Within a thermal average over PBEsol's bands (fitted to HSE06's), thortveitite (Sc2Si2O7) [C2/m] (carriers: holes) is found to have a holes' conductivity mass on HSE06's bands of 3.703 mₑ. BN [P63/mmc, #194] (carriers: holes) was studied in a thermal average over PBEsol's bands (fitted to HSE06's), where its holes' conductivity mass on HSE06's bands equals 1.617 mₑ. Within a thermal average over PBEsol's bands (fitted to HSE06's, with spin-orbit coupling), InGa2Al2Sb5 [C2, #5] (carriers: holes) is found to have a holes' conductivity mass on HSE06's bands of 0.339 mₑ. Within a thermal average over PBEsol's bands (fitted to HSE06's, with spin-orbit coupling), BC2N [R3m] (carriers: holes) is found to have a holes' conductivity mass on HSE06's bands of 0.455 mₑ. Within a thermal average over PBEsol's bands (fitted to HSE06's, with spin-orbit coupling), zinc-blende BeTe (carriers: holes) is found to have a holes' conductivity mass on HSE06's bands of 0.400 mₑ. Within a thermal average over PBEsol's bands (fitted to HSE06's), beta-GaS [P63/mmc, #194] is found to have a holes' conductivity mass on HSE06's bands of 0.571 mₑ. chalcopyrite CuBTe2 (carriers: holes) was studied in a thermal average over PBEsol's bands (fitted to HSE06's, with spin-orbit coupling), where its holes' conductivity mass on HSE06's bands equals 0.336 mₑ. Within a thermal average over PBEsol's bands (fitted to HSE06's), InS [Pnnm] is found to have a holes' conductivity mass on HSE06's bands of 0.592 mₑ.